formula  symmetry  system  functional  remark  result
α-Sn  -  carbon substitutional, 1 of 32 replaced  HSE  -  energy of substitution 3.32 eV
Cd1 Mg2 S4 Zn1  Cm, monoclinic  -  GGA-PBEsol  without LO-TO splitting  highest-frequency Γ mode without LO–TO splitting 359 cm^-1
Nb2 Si2 Ti1(101) slab  P4/mbm, tetragonal  slab thickness = 9.2 Å  r²SCAN+SOC  -  vacuum work function 3.79 eV
MgZn2-type YbCd2(10-10) slab  -  slab thickness = 5.1 Å  MACE-MPA-0 (machine-learned potential)  -  specific surface energy 0.53 J m⁻²